Ba2NCl (R-3m) by PBEsol => calculated density 5.035 g/cm³, average distance from each atom to its closest neighbor 2.888 Å, cell length a 4.046 Å, lattice constant c 22.62 Å, ⟨d_NN⟩ (N site, 6-fold coordination) 2.757 Å